First-principles data

formula	space group	theory	electron effective mass [m₀]
Sr3Fe2O4Cl2	I4/mmm	r²SCAN+U	3.10
RaSeO3	P21/m	r2SCAN	1.70